Calculated properties

Br5Cs2Sb (I4mm, #107) was studied in r2SCAN+rVV10, where its bulk modulus K equals 12 GPa. Within r2SCAN, C4CaMg3O12 (R-3, #148) is found to have a bulk modulus K of 108 GPa. Dy2Ga3Pd (Cm, #8) was studied in r2SCAN, where its bulk modulus K equals 93 GPa. Within r2SCAN+rVV10, delafossite AgLuO2 is found to have a bulk modulus K of 127 GPa.